[HSE] C15H9Br3N2O2 (P1): calculated bandgap energy = 4.02 eV
[HSE] GaAlTeO6 (#102): calculated bandgap energy = 3.69 eV